Formula, Case, Functional, Remark, "Complex binding energy ((Nb(Hf)–Va(Hf))^{-4} formed from Nb(Hf)^{0} + Va(Hf)^{-4}, positive if bound) [eV]"
m-hafnium dioxide, Nb atom occupying a Hf lattice site neighboring a vacant Hf site, r²SCAN, Nb_Hf–v_Hf(-4) may not be converged; Nb_Hf–v_Hf can rearrange into a lower defect; v_Hf(-4) may not be converged, 0.41